Computed values

* one Zr atom on free-standing monolayer graphene with three missing atoms forming a trivacancy, where the adatom comes to rest: r2SCAN+rVV10 (remark: this method missed its lab check) normal distance to the central plane of the 2D layer 0.32 Å
* Σ17(530)[001] STGB in diamond-cubic C: r2SCAN meta-GGA shortest distance between two carbon atoms 1.47 Å
* Si-doped polar orthorhombic (Pca2_1) ZrO2 with Si on 3.12% of the cation sites and uncompensated vacancies on 1.56% of the O sites, 0 GPa, Zr31SiO63 quasirandom supercell, single configuration, single domain, 1-axis on the long axis, 3-axis on the polarization vector as defined from cubic fluorite: r2SCAN meta-GGA (remark: not checked against measurements) d33 -2.9 pm/V, d31 -3.6 pm/V, d32 -2.2 pm/V, d15 -4.4 pm/V, d24 14.0 pm/V, thin-film piezoelectric coefficient d33,f along c, substrate-clamped -4.51 pm/V
* Ru(chd)(CO)3 adsorbed on Ru/Si-terminated CsCl-type RuSi(110), chd: 1,3-cyclohexadiene: r2SCAN+rVV10//rev-vdW-DF2 (remark: the same calculation in rev-vdW-DF2 missed its lab check) adsorption energy E_ads (negative = bound) -0.75 eV, formation energy ΔEf with respect to solid ruthenium and gaseous CH4, H2O and H2 12.84 eV
* lanthanum-doped wurtzite AlN (16.7% of cation sites), (0001) film, 0% biaxial strain, one Al40La8N48 SQS: DFT-LDA (remark: not checked against measurements) unit-cell edge length a 3.224 Å, c-axis length 5.147 Å
* IrAl (Pm-3m), free-standing 1.06 nm thick (110) film, 5 atomic layers, with 7.9 F atoms/nm² adsorbed in an ordered layer on the top face: r2SCAN meta-GGA F height above the topmost atom of the film 1.36 Å, closest contact distance from adsorbed fluorine to any aluminum atom 1.76 Å
* N adatom layer on the Si/Ti-terminated TiSi2(131) slab (Strukturbericht C54, bulk lattice parameters a < b < c), slab cell with a surface area of 1.11 nm²: r2SCAN+rVV10//rev-vdW-DF2 (remark: not checked against measurements; lies above a mixture of thinner and denser layers in rev-vdW-DF2) E_f per adsorbate at 5.4 nm⁻² (average, referenced to N2(g)) -1.41 eV
* amorphous Al2O3 with 7.2 OH per nm², reaction C3H9OSi* + H2 → C3H10OSi + H* at a full inhibitor layer of chlorotrimethylsilane (bound by SiMe3Cl + H* → SiC3H9* + HCl; 2.7 per nm²), 1.11 nm² cell: HSE06-D3(BJ)//r2SCAN+rVV10 (remark: r2SCAN+rVV10 missed its lab check on layers' densities and losses; one patch of a glass that a learned potential made; the slab has a lower form) energy barrier with respect to the adsorbed state 1.65 eV, ETS relative to the separated reactants 1.57 eV
* anatase TiO2 with 1 Bi for Ti and 1 Ta for Ti in 8 formula units, lowest arrangement found, stress-free, space group P1, the ideal anatase cell's axes a ≤ b: GGA-PBEsol (remark: not checked against measurements) unit-cell edge length a 3.783 Å, b 3.843 Å, cell length c 10.308 Å, cell volume per formula unit 37.47 Å³, maximum deviation of the cell angles from 90° 0.3 degrees
* Ni2Si (Pnma), free-standing 0.49 nm thick (100) film, 12 atomic layers, both faces Ni-terminated and cut 0.63 Å above the next Ni layer: r2SCAN meta-GGA Fermi-level DOS per atom 0.749 states/(eV atom)
* amorphous indium zinc oxide with an atomic In:Zn ratio of 1:1, Zn atom (with a share of the trapped electrons; neighbours O at 1.90, 1.94 and 1.97 Å; nearest metal Zn at 3.04 Å; 2.55 Å from the defect) at an O vacancy (charge 0; the missing O was bonded to 3 In and 1 Zn; nearest metals In at 2.0 Å, In at 2.4 Å, Zn at 2.6 Å, In at 2.8 Å and Zn at 3.4 Å): LAK on r2SCAN geometries (remark: such values missed their lab check; a learned potential made the glass) C_Q (e²qQ/h) of ⁶⁷Zn 45.6 MHz, EFG asymmetry parameter η 0.33
* Co(CO)3⁺ + CO dissociation channel of isolated Co(CO)4⁺: ωB97M-V//ωB97X-D3(BJ) (remark: not checked against measurements; far from the other functionals; a ground state's spin is unsure) dissociation energy at 0 K 0.91 eV
* amorphous In-Ga-Zn-O (In:Ga:Zn = 10:1:1), O atom (neighbours In at 2.04 Å (which has 5 O), In at 2.08 Å (6 O), In at 2.09 Å (5 O)), pristine, quenched model 4, 1 eV broadening, energies calibrated against the measured ZnO peak: LAK with a full core hole on r2SCAN geometries (remark: such values missed their lab check; a learned potential made the glass) O K-edge absorption threshold (taken at a cross-section of 0.25 Mb) 531.33 eV, intensity-weighted mean energy of the O K-edge absorption (528–548 eV) 538.75 eV, O K-edge XAS peak position (1st of 4 peaks) 533.1 eV, energy of the 2nd of 4 maxima in the oxygen K-edge X-ray absorption spectrum 538.4 eV, O K-edge photoabsorption peak location (no. 3 of 4) 540.9 eV, energy of the 4th of 4 peaks in the oxygen K-edge X-ray absorption spectrum 544.1 eV
* amorphous indium gallium oxide with an atomic In:Ga ratio of 1:1, O atom (bonded to 3 In and 1 Ga; 3.24 Å from the defect) at an O vacancy holding one H (charge -1; as H on metal; the missing O was bonded to 3 In; nearest metals In at 1.7 Å, In at 1.9 Å, In at 2.4 Å, Ga at 3.4 Å and In at 3.4 Å): LAK on r2SCAN geometries (remark: such values missed their lab check; a learned potential made the glass; metals trap two of the electrons, and in HSE06 such forms are almost never as stable as charge +1) ¹⁷O C_Q 1.20 MHz
* baddeleyite-type hafnium(IV) oxide, Ti replacing Hf adjacent to N in an interstitial position, defect charge +3, C1 point symmetry: RPBE at r2SCAN's lattice (remark: the structure may be metastable in r2SCAN) N–O separation averaged over 3 neighbours of the defect's nitrogen atom (96-site supercell) 1.436 Å
* PH3 on Ru(0001): rev-vdW-DF2 (remark: some starts fell apart, so it may be short-lived) shortest P–Ru bond length between adsorbate and surface 2.31 Å, d_P–H of the adsorbed species 1.42 Å
* methylated a-SiO2 representing SiOCH, with surface densities of 2.8 nm⁻² for Si-CH3 and 1.4 nm⁻² for OH, reaction Ru(tmm)(CO)3 → Ru(tmm)(CO)2* + CO (Ru(tmm)(CO)3 = tricarbonyl(trimethylenemethane)ruthenium) at a full inhibitor layer of 1,3-dimethylimidazol-2-ylidene (bound by IMe + H* → C5H9N2*; 0.7 per nm²), 1.45 nm² periodic slab, gas held at 10 Pa: transition-state theory on HSE06-D3(BJ)//r2SCAN+rVV10 (remark: not checked against measurements; an unconfirmed saddle; one patch of a glass that a learned potential made; the slab may have a lower form; with estimated vibrations) Arrhenius activation energy of the reaction from the adsorbed state at 250 °C 1.69 eV, base-10 logarithm of the unimolecular rate constant from the adsorbed state in s⁻¹ at 250 °C -3.2, log kb (base 10, backward reaction, s⁻¹) at 250 °C 8.3, log10 of the reaction probability per impingement at T = 250 °C -16.2
* AlMe3 adsorbed on amorphous InGaZnO4 with 6.9 OH per nm², coverage 0.86 per nm², intact: RPA+rSE@PBEsol//r2SCAN+rVV10 (remark: not checked against measurements; one small patch, and a learned potential made the glass; counts from the monomer, though the vapour can be largely dimers; the surface is metastable, as it has a lower form; at best metastable, as a reacted form is lower in r2SCAN+rVV10) adsorption energy (negative if bound) -1.74 eV
* TiN(111), with a full layer of NH in the places of the next N versus methylated amorphous SiO2 (a model of SiOCH), with 2.8 Si-CH3 and 1.4 OH per nm², initial uptake of bis(ethylcyclopentadienyl)ruthenium after the inhibitor (dimethylamino)trimethylsilane (100 Pa; a layer with a one-molecule gap in each cell wherever it stays, which leaves SiOCH with none), 10 Pa precursor partial pressure: transition-state theory on rev-vdW-DF2//r2SCAN+rVV10 (no better than guessing on published processes) (remark: this method missed its lab check on sticking probabilities; first steps on ideal surfaces, not a film's selectivity; one patch of a glass that a learned potential made; the limits are for a further step that takes 1 s or no time; the slab may have a lower form; this approach missed its lab check on selectivity; uptake on NH-covered TiN may be too low; uptake on SiOCH may be too high) lower limit of log10 of the uptake rate on NH-covered TiN over that on SiOCH (150 °C) -11.0, upper limit of log10 of the uptake rate on NH-covered TiN over that on SiOCH (150 °C) -8.1
* a-Al2O3/a-In3GaZn2O8 stack, O vacancy with added 2 H (charge +4; 0.3 Å into the amorphous In3GaZn2O8 from the interface; nearest its centre are O at 2.0 Å, In at 2.2 Å and O at 2.3 Å) in a stack: PBEsol on HSE06 geometries (remark: atoms' shifts narrowly missed their lab check; one small model of the interface; includes a wider rearrangement of the stack; the passivant doesn't stay bonded at the defect; a lower structure may be missing) defect-induced initial-state Al 2p core-level shift for one atom 5.4 Å from the defect center 0.44 eV
* gas-phase reaction ReCp(CO)2(SMe2) → ReCp(CO)2 + Me2S: r2SCAN-D4//PBE0-D3(BJ) (remark: not checked against measurements) bond dissociation enthalpy at 298 K 208.6 kJ mol⁻¹
* LaRhZn (Pnma), r2SCAN structure, axes b < a < c: LAK + Boltzmann transport with a constant mean free path (remark: not checked against measurements) transverse orbital magnetoresistance ratio averaged over three axes for field times mean free path of 100 T nm 2.9 %, transverse orbital magnetoresistance ratio averaged over three axes for field times mean free path of 1000 T nm 57 %, orbital Δρ∥/ρ0 averaged over three axes at Bℓ = 100 T·nm 1.3 %, orbital Δρ∥/ρ0 averaged over three axes at Bℓ = 1000 T·nm 26 %
* the aqueous cleavage of the Si-O bond of Si(C2H5)(OH)2-OSiH3 (a cluster model of a low-k film or a silane's monolayer) by HF2⁻, 3 further explicit waters, etchant at 1 mol/L, associative path: ωB97M-V/SMD//B3LYP-D4 (remark: this method missed its lab check; a lower path may exist) ΔG‡ at 25 °C (maximum rise in G from the reactants or any prior minimum) 61.1 kJ mol⁻¹, log10 of the pseudo-first-order Eyring rate constant per bond in s⁻¹ at 25 °C and 1 mol/L etchant 2.1, log_10 of the per-bond second-order Eyring rate constant (M⁻¹ s⁻¹) at 25 °C in the dilute limit 2.1
* Cu(100) surface carrying 15.8 adsorbed oxygen atoms per nm², with no termination before adsorption, 1.01 nm² slab cell: r2SCAN+rVV10 (remark: a rebuilt layer, which a real surface needn't reach; r2SCAN+rVV10's magnetism here may be an artefact; this method missed its lab check on level shifts) surface work function 5.70 eV, change in surface work function compared with the surface before modification 1.10 eV
* the reaction BOC(CF3)(CHC(CF3)(O))* → hfac* + B* on Rh(111), hfac: hexafluoroacetylacetonate: optB88-vdW//rev-vdW-DF2 (remark: the same calculation in rev-vdW-DF2 missed its lab check) transition-state energy relative to the adsorbed reactant 1.56 eV
* ZrCl4 on the clean Ti-terminated TiN(111) surface, not dissociated, surface concentration 1.08E14 cm-2: r2SCAN+rVV10 (remark: partly dissociated, with a bond stretched by over 18%; may include a change of the slab's magnetic state; the slab's magnetism is unchecked; the slab's magnetism is probably much exaggerated; at best metastable, as a reacted form is lower in r2SCAN+rVV10) net Bader charge of the adsorbate -2.59 e, ΔΦ -1.08 eV, absolute net spin population of the adsorbate from Hirshfeld analysis 0.65 Bohr magnetons
* neutral loss of OH on electron ionization of gaseous CF3OH (products: CF3⁺ + OH + 2 e⁻), parent molecule: trifluoromethanol: r2SCAN-D4//ωB97X-D3(BJ) thermochemical threshold at 0 K 13.73 eV
* single Re atom on freestanding graphene with a H-terminated four-atom hole (one C and its three neighbours), one H on each of 6 rim atoms: HSE06+rVV10 on r2SCAN+rVV10 geometries (remark: the same calculation in r2SCAN+rVV10 missed its lab check; a second code binds it more weakly) energy at the penetration transition state, referenced to the free atom -1.01 eV
* gas-phase reaction SnH3Br → SnH3 + Br: r2SCAN-D4//PBE0-D3(BJ) bond dissociation enthalpy at 298 K 329.6 kJ mol⁻¹
* aqueous equilibrium [MoO3(OH)]⁻ + C6H5NO2 ⇌ [MoO3(C6H4NO2)(H2O)]⁻, ligand, in any protonation state: picolinate: r2SCAN-D4/SMD//B3LYP-D4 with 12 explicit outer waters (remark: not checked against measurements, and ωB97M-V/SMD's mean absolute error on binding constants is 1.8 log units) base-10 logarithm of the equilibrium constant at 25 °C -0.3
* CH2NHC(a) → CH2NC(a) + H(a) on the Si-terminated (111) face of CoSi2: optB88-vdW//rev-vdW-DF2 (remark: the same calculation in rev-vdW-DF2 missed its lab check) transition-state energy relative to the adsorbed reactant 1.36 eV
* F2 adsorbed on hydroxylated anatase TiO2(001), with 4.7 terminal OH per nm², coverage 0.78 per nm², intact: r2SCAN+rVV10 (remark: not checked against measurements; the real surface's reconstruction is left out; at best metastable, as a reacted form is lower in r2SCAN+rVV10) adsorption energy (negative if bound) -0.25 eV